{"formula": "YHfP2 (yttrium hafnium phosphide)", "sg": "R-3m", "case": "(11-20) surface plane, 3.8 Å thick film", "xc": "mBEEF", "work function [eV]": 3.40}
{"formula": "Zr3Pd3Zn2Al intermetallic", "sg": "Amm2", "case": "neutral zinc vacancy, 27-atom host supercell, chemical potentials taken from the elemental phases", "xc": "r²SCAN", "formation energy [eV]": 1.99}
{"formula": "Zr3NbC2N2", "sg": "P-6m2", "case": "neutral Zr vacancy (next to 3 C and 3 N), 32-atom cell, from the pure elements", "xc": "r²SCAN", "formation energy [eV]": 5.55}
{"formula": "Sr3AsSb", "sg": "Pmmn", "xc": "GGA-PBEsol", "calculated band gap [eV]": 0.81}
{"formula": "ZrMoO5 (zirconium molybdenum oxide)", "sg": "C2/c", "case": "chlorine incorporated on the oxygen sublattice (site 2 of 3), 1-in-20 replacement", "xc": "vdW-DF", "net spin moment of the cell [μB]": 1, "largest spin moment on one atom [μB]": 0.680}
{"formula": "Cd3 Mg1 S3 Se1", "sg": "Cm", "xc": "PET-OMAD-S (machine-learned potential)", "volume [Å³/atom]": 25.0}
{"formula": "Ti3Ru2 intermetallic", "sg": "P4/mmm", "case": "(101) surface plane, 6.0 Å thick film", "xc": "r²SCAN", "density of states within about 0.2 eV of the Fermi level [states/eV per atom]": 0.843}
{"formula": "TiMn3Ir2Al2 intermetallic", "sg": "P-4m2", "case": "vanadium incorporated on the titanium sublattice, 1-in-4 replacement", "xc": "r²SCAN", "remark": "doubtful", "density of states within about 0.4 eV of the Fermi level [states/eV per atom]": 0.683, "spin polarisation near the Fermi level [%]": -45.16, "net spin moment of the cell [μB]": 36.88, "largest spin moment on one atom [μB]": 3.453}
{"formula": "La2Ag3GaAl4 intermetallic", "sg": "P-4m2", "case": "cadmium incorporated on the gallium sublattice, 1-in-4 replacement", "xc": "r²SCAN", "density of states within about 0.4 eV of the Fermi level [states/eV per atom]": 0.451}
{"formula": "La6IrRhO14 (lanthanum iridium rhodium oxide)", "sg": "C2/m", "xc": "MACE-MPA-0 (machine-learned potential)", "shear modulus (Hill average) [GPa]": 50.94, "Young's modulus (Hill average) [GPa]": 132.2, "highest zone-centre vibration of the computed cell [cm⁻¹]": 579.6, "energy of mixing from La3IrO7 and La3RhO7 in the Cmcm structure [meV/atom]": -8.142, "Poisson's ratio (Hill average)": 0.298, "longitudinal speed of sound in a polycrystal [km/s]": 5.040}
{"formula": "HfTiCu", "sg": "I4mm", "case": "(110) surface, 8.6 Å film", "xc": "HSE", "remark": "doubtful: it includes the strain energy of another functional's geometry", "surface energy [J/m2]": 2.12}
{"formula": "TaMo6 intermetallic", "sg": "R-3", "case": "(11-20) surface plane, 11.8 Å thick film", "xc": "r2SCAN+SOC", "density of states within about 0.2 eV of the Fermi level [states/eV per atom]": 0.740}
{"formula": "Sc2AlNbO7", "sg": "Cm", "xc": "GGA-PBEsol", "formation energy [eV/atom]": -3.19}
{"formula": "Sc3Zr3MnBi2 intermetallic", "sg": "P-62m", "xc": "GGA-PBEsol", "formation energy [eV/atom]": -0.40}
{"formula": "Fe2CoGe", "sg": "F-43m", "xc": "GGA-PBEsol", "volume [Å³/atom]": 11.2}
{"formula": "C3 N2 Ti6", "sg": "C2/m", "case": "oxygen incorporated on the carbon sublattice (site 1 of 2), 1-in-9 replacement", "xc": "r²SCAN", "density of states within about 0.4 eV of the Fermi level [states/eV per atom]": 0.339}
{"formula": "BaScAuTe3 (barium scandium gold telluride)", "sg": "P21/m", "xc": "HSE", "mean distance from Te to its 3 nearest neighbours [Å]": 2.910}
{"formula": "RuRh2Pd", "sg": "P4/mmm", "case": "(110) surface, 5.7 Å film", "xc": "GGA-PBEsol", "surface energy [J/m2]": 2.70}
{"formula": "Heusler FeCo2Ge", "xc": "GGA-PBEsol", "density of states within about 0.4 eV of the Fermi level [states/eV per atom]": 1.126, "largest spin moment on one atom [μB]": 2.807}
{"formula": "Br2 Se2 Zr1", "sg": "C2/m", "case": "neutral selenium vacancy (site 2 of 2), 30-atom simulation cell", "xc": "GW (G₀W₀@r2SCAN)", "calculated widest gap near the Fermi level [eV]": 2.543, "calculated gap between filled and empty levels [eV]": 2.543}
{"formula": "Zr2TiAu intermetallic", "sg": "P4/mmm", "xc": "GGA-PBEsol", "formation energy [eV/atom]": -0.30}
{"formula": "Sc3ZnAl3Ge2 (scandium zinc aluminum germanide)", "sg": "P-62m", "case": "(10-10) surface plane, 17.6 Å thick film", "xc": "DFT-LDA", "calculated band gap [eV]": 0.00}
{"formula": "Ta3Sn intermetallic", "sg": "P4/mmm", "case": "neutral tin vacancy, 32-atom simulation cell", "xc": "rVV10", "density of states within about 0.4 eV of the Fermi level [states/eV per atom]": 0.736}
{"formula": "C16 Al2Cu(101)", "case": "5.6 Å thick film", "xc": "DFT-LDA", "remark": "doubtful: it includes the strain energy of another functional's geometry", "surface energy [J/m2]": 1.37}
{"formula": "SrRhNiSb2 (strontium rhodium nickel antimonide)", "sg": "P4/nmm", "case": "(100) surface plane, 6.7 Å thick film", "xc": "r²SCAN", "density of states within about 0.2 eV of the Fermi level [states/eV per atom]": 0.532}
{"formula": "Ca2PtAu intermetallic", "sg": "Amm2", "case": "(010) surface plane, 5.8 Å thick film", "xc": "HSE", "work function [eV]": 3.05}
{"formula": "Mg4Ta3TiN8 (magnesium tantalum titanium nitride)", "sg": "R-3m", "case": "oxygen incorporated on the nitrogen sublattice (next to 3 Mg, 2 Ta and 1 Ti), 1-in-16 replacement", "xc": "GGA-PBEsol", "density of states within about 0.4 eV of the Fermi level [states/eV per atom]": 0.279}
{"formula": "Mg6GaO8 (magnesium gallium oxide)", "sg": "Fm-3m", "case": "neutral magnesium self-interstitial, 30-atom host supercell, chemical potentials taken from the elemental phases", "xc": "HSE", "remark": "doubtful: it includes the strain energy of another functional's geometry", "formation energy [eV]": -9.83}
{"formula": "SrAuP", "sg": "P-6m2", "case": "Ag substituting for Au, 25% Ag", "xc": "PBEsol+D3(BJ)", "density of states within about 0.4 eV of the Fermi level [states/eV per atom]": 0.239}
{"formula": "Ca6NiSb2", "sg": "P-62m", "case": "(10-10) surface, 7.1 Å film", "xc": "DFT-LDA", "calculated band gap [eV]": 0.00}
{"formula": "Ca2Pb", "sg": "Pnma", "case": "(100) surface, 11.0 Å film", "xc": "DFT-LDA", "ionization energy [eV]": 2.91}
{"formula": "Y4Ga2O (yttrium gallium oxide)", "sg": "I4/mmm", "case": "(100) surface plane, 4.5 Å thick film", "xc": "r2SCAN+D3(BJ)", "electron affinity [eV]": 2.61}